Calculated properties

crystal	space group	functional	formation energy [eV per atom]
Sn4SCl6	Cm	r²SCAN+rVV10	-1.06
HgInPSe	Pmn21	r²SCAN+rVV10	-0.32
orthorhombic ScTi₃N₄	Cmmm, no. 65	r²SCAN	-1.99
monoclinic Ir₁₆Si₁₅Sb	Cm, no. 8	r²SCAN	-0.69